compound & symmetry & system & theory & remark & result \\
\hline
HfCoNiSn & F-43m & - & r²SCAN with spin–orbit coupling & - & MAE density -0.11 MJ/m³; magnetic anisotropy ΔE -0.041 meV per magnetic atom \\
amorphous Ti0.7Hf0.3O2 on Si & - & - & r2SCAN & a learned potential made the glass; this method failed its lab check & insulator mass density ρ 4.977 g/cc; optical dielectric constant of the insulator 4.516 \\
lithiowodginite (LiTa$_3$O$_8$) & - & W$_\text{Ta}$ defect, Wyckoff position 8f (0.24, 0.09, 0.75) & r²SCAN with HSE06 band edges & - & trap level E$_t$ − E$_v$ (2-/3-) 4.79 eV; trap depth E$_c$ − E$_t$ (2-/3-) 0.15 eV \\
MgIrGa3 & P21/m & - & r2SCAN & - & absolute value of the nuclear quadrupole coupling constant of iridium 445 MHz; highest ν$_{NQR}$(Ir) 231 MHz \\
Pd$_4$Ag$_7$Au & P$\bar{1}$, triclinic & - & r2SCAN & - & V$_{zz}$(Au) -7.98 ×10²¹ V/m²; EFG asymmetry parameter η at the Au site 0.06; absolute value of the nuclear quadrupole coupling constant of gold 105 MHz; highest ν$_{NQR}$(Au) 52.8 MHz \\
CuZn$_3$InS$_5$ & P1, triclinic & - & r2SCAN & - & h⁺ polaron eff. mass 1.8 m₀ \\
melt-quenched amorphous Si$_{40}$N$_{40}$O$_{20}$ & - & Ba$_\text{Si}$ defect, site average & HSE06 & this method missed its lab check in oxides; a learned potential made the glass; only 3 of 6 sites gave a value & vertical CTL (-1 → -2) vs. VBM 3.21 eV; vertical trap depth below the conduction band edge for q = -1 → -2 1.64 eV \\
CaV$_4$O$_{10}$ & Pmm2, orthorhombic & - & r2SCAN & - & volume 12.8 A^3/atom \\
ThIBr & P3m1 & - & r²SCAN+rVV10 & - & DOS-weighted average of E − E$_{VBM}$ over occupied Br 4p states -4.44 eV \\
Ca$_2$Pd$_2$Au & Immm, orthorhombic & 197Au Mössbauer parameters & r2SCAN & - & quadrupolar splitting for Au 3.14 mm/s; V$_{zz}$(Au) 26.9 ×10²¹ V/m²; EFG asymmetry parameter η at the Au site 0.79 \\
sulphotsumoite (Bi$_3$Te$_2$S) & - & - & HSE06 with spin–orbit coupling & - & intrinsic S at 300 K 69 uV/K; intrinsic S at 600 K 23 uV/K; intrinsic S at 900 K 1 uV/K \\
Cu$_8$SiSe$_6$ & Pmn2$_1$, orthorhombic & Cu$_\text{Si}$ defect & DD-RSH-CAM & By its imaginary polar vibration the perfect crystal would distort at 0 K, and these numbers are for the undistorted form & trap level E$_t$ − E$_v$ (1-/2-) 0.39 eV; trap depth E$_c$ − E$_t$ (1-/2-) 1.18 eV \\
Bi3SeS3 & P21/m & holes & HSE06 with spin–orbit coupling & - & Seebeck coefficient (1e+20 cm⁻³ doping, 600 K) -6 uV/K \\
junction between In$_{0.5}$Al$_{0.3125}$Ga$_{0.1875}$P and AlAsP (18.75% P), strained to GaAs (001) & - & - & HSE06 with spin–orbit coupling & - & CBM of AlAs$_{0.8125}$P$_{0.1875}$ relative to In$_{0.5}$Al$_{0.3125}$Ga$_{0.1875}$P -0.251 eV \\
bilayer with GaGeTe on top of PbI$_2$ & - & - & HSE06 with a spin-orbit shift & - & computed energy gap of PbI$_2$ 2.450 eV; computed energy gap of GaGeTe 1.585 eV \\
MnNi$_4$Zn$_5$ & P4/mmm, tetragonal & - & r²SCAN with spin–orbit coupling & - & m$_{orb}$(Mn) for M ∥ c 0.012 μB; Mn orbital magnetic moment (spin quantization axis along a) 0.011 μB \\
bilayer with MoSe$_2$ on top of BiTeBr & - & - & HSE06 with a spin-orbit shift & unreliable, as it has next to no gap & computed energy gap of BiTeBr 1.226 eV; computed energy gap of MoSe$_2$ 1.795 eV \\
BaSi6ON8 & Imm2 & S on N's site, site 4c at 0.23 0 0.44, in the growth that favours it most & r²SCAN with HSE06 band edges & - & formation energy in the +1 charge state with the Fermi level at the valence band maximum -0.73 eV \\
ordered Mg$_{0.75}$Cd$_{0.125}$Zn$_{0.125}$O & P4/mmm, tetragonal & Al$_\text{Zn}$ defect, Δμ at the growth limit of lowest defect ΔH$_f$ & r²SCAN with HSE06 band edges & further charges may be stable & energy of defect formation with the Fermi level at the gap centre 0.25 eV \\
ordered Bi$_2$Te$_{1.5}$Se$_{1.5}$ & Cm, monoclinic & n-type carriers & HSE06 with spin–orbit coupling & - & maximum S²σ/τ at 900 K for abs(S) ≥ 100 μV/K 14 ×10¹⁰ W/(m K² s) \\
trigonal lithium niobate & - & Cl$_\text{O}$ defect, Δμ at the growth limit of lowest defect ΔH$_f$ & r²SCAN with HSE06 band edges & further charges may be stable & formation energy in the +1 charge state with the Fermi level at the valence band maximum -2.19 eV; formation energy in the 0 charge state with the Fermi level at the valence band maximum 2.22 eV \\
Ge/Si0.4375Ge0.46875Sn0.09375 on Ge(001) & - & - & HSE06 with spin–orbit coupling & the electron barrier from the first layer into the second missed its lab check & CBM of Si$_{0.4375}$Ge$_{0.46875}$Sn$_{0.09375}$ relative to Ge -0.084 eV \\
Hf$_3$O$_3$N$_2$ & Cm, monoclinic & N$_\text{O}$ defect, lattice site 2a (0.17 0 0.87), growth environment most favourable for its incorporation & r²SCAN with HSE06 band edges & further charges may be stable & energy of defect formation with the Fermi level at the gap centre 0.12 eV \\
VCrGa & P3m1, trigonal & - & r²SCAN with spin–orbit coupling & - & MAE density -0.045 MJ/m³; magnetic anisotropy ΔE -0.0057 meV per magnetic atom \\